DFT results

Calculations on the (01-12) surface plane of Ca2MnPt3 in R-3m (top layer MnPt, then Ca) with r²SCAN yield a workfunction of 3.83 eV.

With HSE, we obtain for the N_Te defect in Hg2BeTe3 in Cmc2_1 (4a site at (0, 0.37, 0.84)) a (0/-1) acceptor level above the valence band of 0.02 eV and a (0/-1) acceptor level below the conduction band of 1.20 eV.